Simulation summary

- Ga2CS (space group No. 122): hybrid DFT (HSE06) computed band gap 2.54 eV
- GeIn2Te4 (space group No. 160): hybrid DFT (HSE06) computed band gap 0.00 eV
- WV5N3 (space group No. 156): optB88-vdW computed band gap 0.00 eV
- In3AsSb2 (space group No. 164): hybrid DFT (HSE06) computed band gap 0.00 eV
- Ca5Pd (space group No. 189): DFT (r2SCAN) computed band gap 0.00 eV
- Mn2PtNi9 (space group No. 164): WC computed band gap 0.00 eV
- Ti3VC3N (space group No. 38): hybrid DFT (HSE06) computed band gap 0.00 eV
- CuCdGaS3 (space group No. 8): WC computed band gap 0.16 eV
- BeZnS2 (space group Pmn21): DD-r2SCANH computed band gap 4.41 eV
- Na3Ba3P2Sb (space group No. 189): hybrid DFT (HSE06) computed band gap 1.59 eV
- Ni2PtAg3Bi6 (space group R-3), +1% biaxial strain in the (0001) plane: DFT (r2SCAN) computed band gap 0.00 eV
- GaBP2 (space group P3m1), -1.5% biaxial strain in the (0001) plane: DFT (PBEsol) computed band gap 0.00 eV